{"compound": "VCu₂", "space_group": "P6/mmm", "system": "(101̄0) face, 7.2 Å thick", "method": "r²SCAN+rVV10", "remark": "doubtful: it includes the strain energy of another functional's geometry", "specific surface energy [J m-2]": 2.8}
{"compound": "RuBiSb", "space_group": "P2₁/c", "system": "(010) face, 10.2 Å thick", "method": "MACE-MPA-0 (machine-learned potential)", "specific surface energy [J m-2]": 0.8}
{"compound": "arsenopyrite-type iridium pernitride", "system": "(001) face, 4.6 Å thick", "method": "SCAN", "remark": "doubtful: it includes the strain energy of another functional's geometry", "specific surface energy [J m-2]": 0.7}
{"compound": "Ag2GeTe3", "space_group": "Cc", "system": "(010) surface, 6.7 Å film", "method": "r2SCAN meta-GGA", "specific surface energy [J m-2]": 0.3}
{"compound": "Ag₈Al", "space_group": "I4/mmm", "system": "(100) face, 4.3 Å thick", "method": "GGA-PBEsol", "specific surface energy [J m-2]": 1.2}
{"compound": "Nb₂Cu", "space_group": "I4/mcm", "system": "(101) face, 13.3 Å thick", "method": "GGA-PBEsol", "specific surface energy [J m-2]": 2.6}
{"compound": "Ru₂CuAl₃", "space_group": "Pmma", "system": "(001) face, 12.6 Å thick", "method": "MS1", "remark": "doubtful: it includes the strain energy of another functional's geometry", "specific surface energy [J m-2]": 1.5}
{"compound": "cadmium telluride", "space_group": "Pnma", "system": "(001) face, 11.5 Å thick", "method": "HSE06 hybrid DFT", "specific surface energy [J m-2]": 0.1}
{"compound": "Rb₂AgNbS₄", "space_group": "Fddd", "system": "(100) face, 7.3 Å thick", "method": "r2SCAN meta-GGA", "specific surface energy [J m-2]": 1.0}
{"compound": "aluminum sulfide", "space_group": "C2/m", "system": "(100) face, 14.9 Å thick", "method": "HSE06 hybrid DFT", "specific surface energy [J m-2]": 0.2}
{"compound": "Ba₆O₅F", "space_group": "C2/m", "system": "(010) face, 5.8 Å thick", "method": "SevenNet-0 (machine-learned potential)", "specific surface energy [J m-2]": 0.9}
{"compound": "CoMoP₂", "space_group": "P6₃/mmc", "system": "(101̄0) face, 14.2 Å thick", "method": "N12", "remark": "doubtful: it includes the strain energy of another functional's geometry", "specific surface energy [J m-2]": 2.2}